Computed values

Formula  Case  Functional  Remark  Result
fluorinated α-Al<sub>2</sub>O<sub>3</sub> (0001) surface with an F coverage of 10.2 nm⁻²  ligand transfer F* + GaCl3 → Cl* + GaFCl2, which hands Cl to a top Al atom (originally bonded to 2 O and 2 F), 1.37 nm² supercell  rev-vdW-DF2//r2SCAN+rVV10  r2SCAN+rVV10 missed its lab check on barriers; a higher saddle may lie on the way; the starting site has a lower form  activation barrier (from the adsorbed state) 0.50 eV; transition-state energy (relative to the separated reactants) -0.40 eV; reverse barrier (from the adsorbed products) 0.16 eV
hydroxylated α-cristobalite SiO<sub>2</sub>(101) (single silanols, 4.9 OH/nm²)  reaction Ge-O-H* + Sn(NMe2)4 → Ge-O-Sn(NMe2)3* + HNMe2 (next cycle's ligand exchange; following O-H* + GeCl4 → O-GeCl3* + HCl and then O-GeCl3* + H2O → O-GeCl2(OH)* + HCl and then O-GeCl2(OH)* + H2O → O-GeCl(OH)2* + HCl and then O-GeCl(OH)2* + H2O → O-Ge(OH)3* + HCl; the grafted Ge is bonded to one O of the surface), cell area 1.63 nm²  HSE06-D3(BJ)//r2SCAN+rVV10  r2SCAN+rVV10 missed its lab check on barriers; a lower path may exist  activation barrier (from the adsorbed state) 0.51 eV; transition-state energy (relative to the separated reactants) -1.07 eV; reverse barrier (from the adsorbed products) 0.77 eV; overall barrier (largest rise from any state to a later one, desorption included) 0.67 eV
H-covered Si(001)-(2×1) with rebonded SB step edges, apart from the reacting sites  reaction Br* + H* → HBr(g) (recombinative desorption) at the two atoms of the upper terrace's last dimer (Si-Br and Si-H), 4.73 nm² supercell  r2SCAN+rVV10  this method missed its lab check on barriers; a structure isn't fully relaxed; no saddle was found  activation barrier 3.01 eV
(0001)-oriented β-Si<sub>3</sub>N<sub>4</sub> with a mixed surface termination of F (6.0 per nm²) and NH (6.0 per nm²)  ligand transfer F* + Ga(NMe2)3 → NMe2* + GaF(NMe2)2, which hands NMe2 to a top Si atom (originally bonded to 3 N and 1 F), 1.50 nm² supercell  ωB97M-V//r2SCAN+rVV10  r2SCAN+rVV10 missed its lab check on barriers  activation barrier (from the adsorbed state) 1.01 eV; transition-state energy (relative to the separated reactants) 0.25 eV; reverse barrier (from an intermediate) 0.72 eV; overall barrier (largest rise from any state to a later one, desorption included) 1.01 eV
clean Ta(110)  reaction C5H5* → C5H4* + H* (ligand's decomposition on a metal; following CpH → C5H5* + H), 1.23 nm² supercell  rev-vdW-DF2//r2SCAN+rVV10  -  activation barrier 0.81 eV; reverse barrier 1.24 eV
Ge(111), with one H on each top Ge atom  etch step (*Ge)SiH2F → *GeH + SiHF(g) (SiHF leaving), 1.25 nm² cell  HSE06-D3(BJ)//r2SCAN+rVV10 with a CCSD(T) cluster correction  r2SCAN+rVV10 missed its lab check on barriers; the products lie above the transition state; the saddle covers only part of the step  activation barrier 2.19 eV; overall barrier (largest rise from any state to a later one, desorption included) 2.52 eV
a-Si:H with C_H = 10 at.% (simulation cell: H<sub>12</sub>Si<sub>108</sub>)  reaction Si-H + H2S → Si-SH + H2 of one molecule with one Si-H bond, representative site, Si–H bond 1.49 Å, attacked Si bound to 1 H and 3 Si, leaving H bound to 1 Si  r2SCAN on r2SCAN+rVV10 geometries  barely checked against measurements; a learned potential made the glass; other bonds change too; probably about 0.2 eV too low, to judge by coupled cluster on molecules; includes the molecule's move from another atom, where it may react more easily  activation barrier (from the molecule's lowest state beside the bond) 0.55 eV
clean InN(10-10)  reaction Ga(C2H5)3(g) → Ga(C2H5)2* + C2H5* (dissociative adsorption; Ga(C2H5)2 goes to the N atom and C2H5 to the In atom) at two bonded surface atoms (bare In and bare N), 1.61 nm² cell  rev-vdW-DF2//r2SCAN+rVV10  r2SCAN+rVV10 missed its lab check on barriers  activation barrier (from the adsorbed state) 0.11 eV; transition-state energy (relative to the separated reactants) -1.67 eV; reverse barrier 0.83 eV
NH-terminated TiN(111) with NH at every N site of the next layer  reaction N-H* + ZrCl4 → N-ZrCl3* + HCl (first ligand exchange), 0.93 nm² supercell  rev-vdW-DF2//r2SCAN+rVV10  r2SCAN+rVV10 missed its lab check on barriers  activation barrier (from the adsorbed state) 0.46 eV; transition-state energy (relative to the separated reactants) -0.96 eV; reverse barrier (from the adsorbed products) 0.45 eV; overall barrier (largest rise from any state to a later one, desorption included) 0.46 eV
hydroxylated monoclinic HfO2(-111), with 2.3 terminal OH and 2.3 bridging OH per nm²  reaction O-H* + VOCl3 → O-VOCl2* + HCl (first ligand exchange), 1.31 nm² cell  rev-vdW-DF2//r2SCAN+rVV10  r2SCAN+rVV10 missed its lab check on barriers; a lower path may exist; the products lie above the transition state; the saddle covers only part of the step; the saddle may be that of another motion  activation barrier (from the start of the path) 0.08 eV; transition-state energy (relative to the separated reactants) -0.90 eV